rhombohedral InS (space group R3m), neutral In vacancy (site 1 of 2), supercell of 28 atoms, under sulfur-rich conditions by LDA (remark: doubtful: it includes the strain energy of another functional's geometry) → ΔEf 1.61 eV